First-principles data

formula  symmetry  case  method  remark  result
monoclinic HfO2  P21/c  interstitial Ru, charge +2, spin 1, about Ci symmetry, nucleus: O with 1 Ru at 2.00 Å and 3 Hf at 2.12 to 2.22 Å, 2.0 Å from the atom with the most spin, mean of 2 alike  r2SCAN on HSE06 geometries  the ground state is unsure  ¹⁷O quadrupole coupling constant -3.20 MHz; atomic spin population (Voronoi partitioning) 0.056 electrons
heavily indium-doped 3C-SiC (F-43m, doping concentration 1.5×10²¹ cm⁻³, 3.12% C-site substitution)  -  neutral dopants arranged periodically, fixed undoped r2SCAN cell, without spin-orbit interaction  HSE06 on r2SCAN geometries  not checked against measurements  calculated mean energy of the lowest majority-spin In p level in the gap (above the valence band edge) 1.23 eV; calculated bottom of the lowest majority-spin In p level in the gap (above the valence band edge) 1.23 eV; calculated top of the lowest majority-spin In p level in the gap (above the valence band edge) 1.23 eV; filling of the lowest majority-spin In p level in the gap 100 %; share on In of the lowest majority-spin In p level in the gap 32 %
interfacial S in the Rh(111)/Ti-TiN(111) coincidence interface (Ti-terminated TiN)  -  one solute per 1.00 nm² of interface, lattice-matched at 16:13 surface cells with a 13.9° twist, mismatch strain of -0.4% and -0.4% taken up by TiN  PBEsol  the same calculation in r2SCAN missed its lab check; an idealized interface, with no sites tried inside the TiN; the conductor would break within itself first  Δ(2γ_int) per solute atom in the Rice-Wang model, solute on the TiN fracture surface (negative = embrittling) -3.60 eV
amorphous mixed oxide of indium, gallium and zinc in the atomic proportions 5:1:3  -  Zn atom (neighbours O at 1.91, 1.98, 2.02 and 2.04 Å; nearest metal Zn at 2.99 Å; 3.75 Å from the defect) at interstitial H (charge +1; as a hydroxyl; nearest metals Zn at 2.4 Å, In at 2.5 Å, In at 2.8 Å, In at 3.0 Å and In at 3.1 Å)  HSE06 ΔSCF on r2SCAN geometries  not checked against measurements; a learned potential made the glass; without the cell's charged background, about 0.2 eV higher per unit of positive charge  core-electron binding energy shift ΔCEBE of Zn 2p from the Zn mean in the defect-free film 0.15 eV
dissociation of adsorbed CH₃NC(CH₃)(O)NCH₃ into adsorbed N,N'-dimethylacetamidinate and O on Ni(111)  -  Me-amd: N,N'-dimethylacetamidinate  harmonic transition-state theory on optB88-vdW//rev-vdW-DF2  the same calculation in rev-vdW-DF2 missed its lab check on barriers  lg(k_fwd/s⁻¹) at 200 °C 9.7; lg(k_fwd/s⁻¹) at 300 °C 10.3; lg(k_fwd/s⁻¹) at 400 °C 10.8; log10 of the site-normalized backward rate constant in s⁻¹ at unit coverages, 300 °C -2.5
Si-O bond breaking by F⁻(aq) in SiO₂ modeled as a Si(OSiH₃)₂(OH)-OSiH₃ cluster  -  3 additional explicit water molecules, 1 M etchant, associative mechanism  r2SCAN-D4/SMD//B3LYP-D4  this method missed its lab check  G(reactant complex) − G(separated reactants) at 25 °C 12.8 kJ mol⁻¹; Gibbs free energy change at 25 °C from the separated reactants to transition state 1 (Si-F bond-forming step) 29.8 kJ mol⁻¹; ΔG of the adduct intermediate with respect to the separate reactants at 25 °C 19.8 kJ mol⁻¹; ΔG_TS2 relative to the free reactants (Si-O breaking, T = 25 °C) 64.8 kJ mol⁻¹; Gibbs free energy change from the separated reactants to the product complex at 25 °C 23.0 kJ mol⁻¹
Si  -  single vacancy (VSi), charge +1, spin 1/2, about D2d symmetry, nucleus: Si with 4 Si at 2.35 to 2.37 Å, 5.96 Å from the atom with the most spin, mean of 8 alike  PBEsol on HSE06 geometries  the ground state is unsure; may not be the lowest state of this charge; not fully relaxed; not the lowest state that a search found  atomic spin population (Voronoi partitioning) 0.007 electrons
gaseous Ga2(C2H4S2)2(Me)2 in the saturated vapor over solid Ga2(C2H4S2)2(Me)2 (C2H4S2 has SMILES [S-]CC[S-])  -  1 formula unit per primitive cell of the P1̄ molecular crystal  r2SCAN+rVV10//rev-vdW-DF2  the same calculation in rev-vdW-DF2 missed its lab check on differences between like compounds; melting and decomposition are ignored; a free molecule has an imaginary mode  equilibrium mole fraction at the temperature corresponding to a vapor pressure of 1 mmHg 0.90
clean TiN(100) surface  -  Cl atom (bonded to Mo) of intact adsorbed MoCl5, at a coverage of 0.86/nm²  r2SCAN ΔSCF on r2SCAN+rVV10 geometries  not checked against measurements; may be in another magnetic state; a charge-transfer final state, so the main line may lie higher  Cl 2p3/2 binding energy plus the adsorbate-free surface's work function minus the 2p3/2 binding energy of Cl bonded to H in gaseous HCl -7.77 eV; screening term in ΔEB(Cl 2p3/2) relative to H-bound Cl in HCl(g), with the adsorbate-free work function φ added to the Fermi-referenced EB -4.36 eV
RuAl  Pm-3m  in tension along [111], other stresses relaxed  PBEsol  the same calculation in r2SCAN missed its lab check; in r2SCAN an instability sets in before the peak  ideal strength in tension (first peak of the true stress vs. strain curve) 24.3 GPa
hexagonal Ti  P6₃/mmc, No. 194  substitutional Pd solute on the Ti site at the (0001) deformation fault (I2)  PBEsol on r2SCAN geometries  not checked against measurements  E_seg at the site nearest the fault plane, negative for binding -0.113 eV; segregation energy at the lowest-energy site near the fault (negative = bound) -0.194 eV
Fe on Mo's site in free-standing monolayer 2H-MoSe2  -  -  HSE06  -  highest stable charge state 1 e; q_min (stable charge states) -1 e